Compound  Space group  Theory  Unscreened plasma energy of free electrons [eV]  Least unscreened plasma energy over polarisations [eV]  Lowest plasmon [eV]  Sunlight absorbed by an opaque piece [%]  Daylight through a 10 nm film [%]  Width of hyperbolic range [eV]
Fe3 Hf2 Si1  P6<sub>3</sub>/mmc  DFT (r2SCAN)  3.13  2.42  19.03  41  19  0.00
Au1 Ga5 Rh6  Cmmm  DFT (r2SCAN)  4.13  3.93  18.56  46  24  0.00